DFT results

AlH2(EtCp) adsorbed on Al-terminated NiAl(100)
functional: detailed balance with unit sticking on rev-vdW-DF2
remark: this method missed its lab check on binding energies; an adsorbate's ring lies on the surface, and has nearly left its metal
base-10 logarithm of the desorption rate constant in s⁻¹ at 200 °C: -16.7
base-10 logarithm of the desorption rate constant in s⁻¹ at 300 °C: -10.1
base-10 logarithm of the desorption rate constant in s⁻¹ at 400 °C: -5.6

Mo(N(CH3)2)4 adsorbed on the Si-terminated Mo5Si3(110) surface
functional: detailed balance with unit sticking on r²SCAN+rVV10//rev-vdW-DF2
remark: the same calculation in rev-vdW-DF2 missed its lab check on binding energies; some starts fell apart, so it may be short-lived
base-10 logarithm of the desorption rate constant in s⁻¹ at 200 °C: -6.1
base-10 logarithm of the desorption rate constant in s⁻¹ at 300 °C: -1.3
base-10 logarithm of the desorption rate constant in s⁻¹ at 400 °C: 2.0

AlCl3 on the (001) face of Al/Cu-terminated η2-CuAl in the b < c < a setting
functional: detailed balance with unit sticking on r²SCAN+rVV10//rev-vdW-DF2
remark: the same calculation in rev-vdW-DF2 missed its lab check on binding energies
base-10 logarithm of the desorption rate constant in s⁻¹ at 200 °C: -8.1
base-10 logarithm of the desorption rate constant in s⁻¹ at 300 °C: -3.8
base-10 logarithm of the desorption rate constant in s⁻¹ at 400 °C: -0.9

adsorbed HF on Al-terminated Ni2Al3(10-11)
functional: detailed balance with unit sticking on r²SCAN+rVV10//rev-vdW-DF2
remark: the same calculation in rev-vdW-DF2 missed its lab check on binding energies
base-10 logarithm of the desorption rate constant in s⁻¹ at 200 °C: 9.8
base-10 logarithm of the desorption rate constant in s⁻¹ at 300 °C: 10.6
base-10 logarithm of the desorption rate constant in s⁻¹ at 400 °C: 11.1

Al(acac)(CH3)2 adsorbed on Al/Cu-terminated θ-CuAl2(101), acac: acetylacetonate
functional: detailed balance with unit sticking on rev-vdW-DF2
remark: this method missed its lab check on binding energies
base-10 logarithm of the desorption rate constant in s⁻¹ at 200 °C: 8.0
base-10 logarithm of the desorption rate constant in s⁻¹ at 300 °C: 10.1
base-10 logarithm of the desorption rate constant in s⁻¹ at 400 °C: 11.5

SiH2Br2 adsorbed on the (010) surface of ScSi with mixed Sc/Si termination (lattice parameters c < a < b)
functional: detailed balance with unit sticking on r²SCAN+rVV10//rev-vdW-DF2
remark: the same calculation in rev-vdW-DF2 missed its lab check on binding energies; an adsorbate has partly split; some starts fell apart, so it may be short-lived
base-10 logarithm of the desorption rate constant in s⁻¹ at 200 °C: -17.8
base-10 logarithm of the desorption rate constant in s⁻¹ at 300 °C: -12.0
base-10 logarithm of the desorption rate constant in s⁻¹ at 400 °C: -7.9

CpH* on Rh(100)
functional: detailed balance with unit sticking on RPBE//rev-vdW-DF2
remark: the same calculation in rev-vdW-DF2 missed its lab check on binding energies
base-10 logarithm of the desorption rate constant in s⁻¹ at 200 °C: 5.9
base-10 logarithm of the desorption rate constant in s⁻¹ at 300 °C: 8.0
base-10 logarithm of the desorption rate constant in s⁻¹ at 400 °C: 9.4

Ru(dmpd)2 adsorbed on Ru(0001), dmpd: 2,4-dimethylpentadienyl
functional: detailed balance with unit sticking on r²SCAN+rVV10//rev-vdW-DF2
remark: the same calculation in rev-vdW-DF2 missed its lab check on binding energies
base-10 logarithm of the desorption rate constant in s⁻¹ at 200 °C: -3.9
base-10 logarithm of the desorption rate constant in s⁻¹ at 300 °C: -0.2
base-10 logarithm of the desorption rate constant in s⁻¹ at 400 °C: 2.4